## S on O's site near the interface of amorphous HfO2 on monolayer MoS2, 5.5 Å into the amorphous HfO2 from interface 2, at a site bonded to 3 Hf
TASK results
remark: one site in one model; a metastable level in HSE06; not converged with the cell's size; its depth differs with its charge; the same calculation in HSE06 missed its lab check
trap level Et(+4/+3) measured from EV of the MoS₂ monolayer: 1.59 eV
trap level Et(+3/+2) measured from EV of the MoS₂ monolayer: 0.46 eV